Calculated properties

[GGA-PBE] Al2MnCu [P4/mmm], (110) face, film thickness 6.0 Å: surface energy = 1.48 J/m2
[r²SCAN] Li2CrO3 [Cc], (010) face, film thickness 12.7 Å (remark: doubtful: it includes the strain energy of another functional's geometry): surface energy = 0.92 J/m2
[WC] K2Au2GeSe4 [Fddd], (010) face, film thickness 14.0 Å (remark: doubtful: it includes the strain energy of another functional's geometry): surface energy = 0.22 J/m2
[PET-OMAD-S (machine-learned potential)] 6H-ZnS, (10-10) face, film thickness 11.1 Å: surface energy = 0.86 J/m2
[GGA-PBE] Cd3S2Se [P3m1], (11-20) surface, 4.3 Å film: surface energy = 0.25 J/m2
[PET-OMat-S (machine-learned potential)] In2AlP2As [P3m1], (11-20) surface, 8.3 Å film: surface energy = 0.53 J/m2
[GGA-PBEsol] ZrTaC2 [P4/mmm], (110) surface, 9.2 Å film (remark: doubtful: it includes the strain energy of another functional's geometry): surface energy = 1.78 J/m2
[PBE+D3] SnGe2N4 [P2_1/m], (010) face, film thickness 6.4 Å (remark: doubtful: it includes the strain energy of another functional's geometry): surface energy = 1.72 J/m2
[GGA-PBEsol] HfMoCN [P3m1], (11-20) face, film thickness 7.4 Å: surface energy = 2.90 J/m2
[MACE-MPA-0 (machine-learned potential)] CoCuO4 [Cmmm], (100) face, film thickness 9.1 Å: surface energy = 0.65 J/m2
[GGA-PBEsol] FeAs2 [Pnnm], (100) surface, 15.8 Å film (remark: doubtful): surface energy = 2.38 J/m2
[PET-OMAD-S (machine-learned potential)] wurtzite BP [P63mc], (10-10) surface, 13.8 Å film: surface energy = 1.74 J/m2
[r²SCAN] PdNiGe2 [Pmn21], (100) surface, 5.4 Å film (remark: doubtful: it includes the strain energy of another functional's geometry): surface energy = 1.24 J/m2
[r²SCAN] full-Heusler NbFe2Al [Fm-3m], (110) surface, 10.5 Å film (remark: doubtful: it includes the strain energy of another functional's geometry): surface energy = 3.03 J/m2
[GGA-PBE] Zintl phase NaTl, (001) face, film thickness 7.5 Å (remark: doubtful: it includes the strain energy of another functional's geometry): surface energy = 0.35 J/m2
[GGA-PBEsol] Ga2AlN3 [P3m1], (11-20) surface, 9.5 Å film: surface energy = 2.10 J/m2